[r2SCAN] RbVMoO6 (P1), no spin: volume per atom = 15.1 Å³/atom